Ga3RhSc2 (space group P63/mmc, #194), Cd(Ga), on 1 of 18 sublattice sites | vdW-DF2 (remark: doubtful: the average over energy may be far from the value at the Fermi level itself, and can even change the other way) | average DOS within approximately ±0.4 eV of the Fermi level: 0.670 states/eV per atom